Calculated properties

r2SCAN with HSE06 band edges predicts that a Cl atom occupying an O lattice site in Ba₂WO₃F₄ in #9 (4a (0.06, 0.41, 0.18)) has a ZPL (h⁺ capture at q = 0) of 3.75 eV, a reorganisation energy λ for hole capture by a centre of charge 0 of 1.09 eV, a mean phonon energy ħω for hole capture at q = 0 of 83 meV, a S (Huang–Rhys, lower bound) for h⁺ capture at q = 0 of 13.2, a classical nonradiative hole-trapping barrier (defect charge 0 before capture) of 1.62 eV and a vertical emission energy for radiative hole capture by the 0 state of 2.66 eV.